LaRuSi2 (Cmcm) | DFT-r2SCAN | lowest ω_opt(Γ) (< 0 if imaginary) 97.50 cm^-1
Ti2Co4Al3 (P-3m1) | r²SCAN+rVV10 | density of electronic states g(E) within roughly 0.2 eV on either side of the Fermi level 0.433 states/eV per atom | degree of spin polarisation around E_F 17.68 % | largest local magnetic moment (spin contribution) 1.263 Bohr magnetons